We ran DFT (r2SCAN) on tetragonal Sr4Sb2O in I4mm and found that its computed Eg is 1.36 eV.
We ran DFT (r2SCAN) on tetragonal Ba2V2Se2OF2 in I4/mmm (+1.5% uniaxial strain along [100], other dimensions held) (remark: not the ground state) and found that its computed Eg is 0.44 eV.
We ran DFT-PBEsol on BiCuO4 in Cmmm (-0.5% biaxial strain in the (001) plane) and found that its computed Eg is 0.00 eV.
When antiperovskite PdCu3N is calculated with DFT (r2SCAN), the computed Eg is 0.00 eV.
We ran DFT-PBEsol on Cs2AcLaSe3S in Pm and found that its computed Eg is 2.16 eV.
When CdPb3Se3Te in R3m is calculated with DD-RSH-CAM, the computed Eg is 1.58 eV.
When orthorhombic Zr2Co2Ag in Immm (+0.75% biaxial strain in the (001) plane) is calculated with hybrid DFT (HSE06) (remark: doubtful: it relaxed to a cell whose proportions differ from the given one's by over 8%), the computed Eg is 0.00 eV.
When tetragonal Ga3B4P7 in I-4m2 (at 1.5 GPa) is calculated with DFT (LDA), the computed Eg is 0.21 eV.